Calculated properties

ZnNiO2 (Pmmm) / WC / highest spin magnetic moment among all atomic sites 1.361 Bohr magnetons